Calculated properties

Formula & Symmetry & Theory & Result \\
\hline
TaBP2O9 & P2/c & r2SCAN & formation energy -2.6 eV per atom \\
Ti2Ta3C4O & R-3m & r2SCAN & net magnetic moment 0.0 μB per atom \\
Si2B & I4_1/amd & r2SCAN & formation energy 0.2 eV per atom \\
Mn7Sb2S10 & C2/m & HSE06 & calculated band gap 1.9 eV \\